O-site C with added F close to the a-HfO2/a-InGaZnO4 interface, distance from interface 1 into the amorphous InGaZnO4: 0.9 Å by r2SCAN (remark: one site in one model; one charge is only metastable; includes a wider rearrangement of the stack; the same calculation in HSE06 missed its lab check) => +1/0 trap level above the valence band edge of amorphous InGaZnO4 3.52 eV, +1/-1 trap level above the valence band edge of amorphous InGaZnO4 3.03 eV, 0/-1 trap level above the valence band edge of amorphous InGaZnO4 2.54 eV
Ga replacing Si near the amorphous SiO2/amorphous InGaZnO4 interface (structural model 2), 5.7 Å from interface 1 in a-SiO2, coordinated by 4 O by TASK (remark: one site in one model; one charge is only metastable; the same calculation in HSE06 missed its lab check) => 0/-1 trap level above the valence band edge of amorphous InGaZnO4 -0.45 eV
an O vacancy with added S near the interface of amorphous Al2O3 on amorphous InGaZnO4, 5.1 Å into the amorphous Al2O3 from interface 1 by TASK (remark: one site in one model; a metastable level in HSE06; the glass itself may hold the carrier; the same calculation in HSE06 missed its lab check) => +1/0 trap level above the valence band edge of amorphous InGaZnO4 0.30 eV